First-principles data

With PBE, we obtain for the L11 CoPt(11-20) surface (thickness t = 5.4 Å) a surface energy of 1.9 J/m^2. Calculations on a (001) slab of LiH (lithium hydride) (Fm-3m) (thickness t = 22.1 Å) with PBE yield a surface energy of 0.3 J/m^2. Calculations on the NiZrGe2(100) surface (Pmn21) (thickness t = 5.9 Å) with LDA yield a surface energy of 1.6 J/m^2. Calculations on the ordered ZnS0.5Se0.5(010) surface (Pmc21) (thickness t = 13.4 Å) with PBE+D3(BJ) (remark: doubtful: it includes the strain energy of another functional's geometry) yield a surface energy of 0.5 J/m^2. Calculations on the (11-20) surface of Ga3SbAs2 (P3m1) (8.4 Å film) with PBE+D3(BJ) (remark: doubtful: it includes the strain energy of another functional's geometry) yield a surface energy of 0.7 J/m^2. With MACE-MPA-0 (machine-learned potential), we obtain for the AuCoAs2S2(100) surface (P21) (thickness t = 11.8 Å) a surface energy of 0.6 J/m^2. Calculations on the In3P2As(11-20) surface (P3m1) (thickness t = 8.4 Å) with RPBE (remark: doubtful: it includes the strain energy of another functional's geometry) yield a surface energy of 0.4 J/m^2. Calculations on a (110) slab of NiSi2 (nickel disilicide) (Fm-3m) (thickness t = 9.5 Å) with PBEsol yield a surface energy of 1.4 J/m^2. With MACE-MPA-0 (machine-learned potential), we obtain for the pyrite-type platinum diphosphide(001) surface (thickness t = 5.7 Å) a surface energy of 1.2 J/m^2. Calculations on a (001) slab of keatite (silicon(IV) oxide) (thickness t = 4.6 Å) with PW91 (remark: doubtful: it includes the strain energy of another functional's geometry) yield a surface energy of 1.3 J/m^2. Measurements on SiO2 (amorphous) find a mean surface energy of 0.259 J/m² (296 K, surface in air, HF solution calorimetry). Calculations on the dhcp aluminium(0001) surface (thickness t = 16.6 Å) with LDA (remark: doubtful: it includes the strain energy of another functional's geometry) yield a surface energy of 1.0 J/m^2. Experimentally, Al (fcc, Fm-3m) has a mean surface energy of 1.1 J/m². Calculations on the NiCdSe2(11-20) surface (R3m) (thickness t = 4.1 Å) with PBEsol (remark: doubtful: it includes the strain energy of another functional's geometry) yield a surface energy of 0.4 J/m^2.